InPt2U2 (P4_2/mnm), (100) slab, 3.7 Å thick film
functional: PBEsol
mean nearest-neighbor separation: 2.624 angstrom
slab thickness d between the centres of the outermost atoms: 2.287 angstrom
minimum nearest-neighbour distance: 2.328 angstrom